Calculated properties

- bismuth niobate [Cmc2$_{1}$, no. 36]: MS0 (remark: doubtful) mean electron effective mass 0.82 electron masses
- Cr4Ga [I4/m]: PBEsol (remark: doubtful: two programs disagree under PBEsol) extinction coefficient at 589 nm 4.082
- Co$_{2}$Ga$_{4}$Mn [P4/mmm, no. 123]: LDA density of states within about 0.4 eV of the Fermi level 0.667 states/eV per atom, spin polarisation near the Fermi level -24.88 %, largest spin moment on one atom 1.453 μB, magnetocrystalline anisotropy (positive for an easy axis) 0.005 meV/atom, magnetocrystalline anisotropy per volume (positive for an easy axis) 0.058 MJ/m³, orbital moment of the most magnetic element 0.035 μB
- indium(I) bromide [Fm$\bar{3}$m, no. 225]: RPA@r2SCAN (remark: doubtful: it includes the strain energy of another functional's geometry) formation energy -0.8 eV per atom [measured: InBr (Cmcm): formation enthalpy = -175.3 kJ/mol, or -0.9084 eV/atom (298 K)]